{"formula": "Ga3AlN4 (gallium aluminum nitride)", "sg": "Cm", "xc": "r2SCAN meta-GGA", "volumetric mass density [g/cm3]": 5.43, "signed distance to the hull of all other phases (positive above) [meV/atom]": 5, "cohesive energy of the solid [eV atom⁻¹]": 4.78}